Li3As (P6/mmm) was studied in GGA-PBEsol (remark: doubtful), where its minimum optical phonon frequency ω_min at the Γ point (imaginary modes negative) equals 67.33 cm-1, its average high-frequency dielectric constant equals 5.611 and its direction-averaged n(0) equals 2.369. Experimentally, Li3As (P63/mmc) has a refractive index of 2.28 (at 589 nm).
HfSSe (P3m1) (+4.5% strain along the [0001] axis, no transverse cell relaxation) was studied in optB88-vdW, where its minimum optical phonon frequency ω_min at the Γ point (imaginary modes negative) equals 107.3 cm-1.
ScBiO3 (R3c) was studied in GGA-PBEsol, where its minimum optical phonon frequency ω_min at the Γ point (imaginary modes negative) equals 80.22 cm-1.
In4P3Sb (Amm2) was studied in PET-MAD-S 1.6+D3(BJ) (machine-learned potential), where its minimum optical phonon frequency ω_min at the Γ point (imaginary modes negative) equals 37.66 cm-1.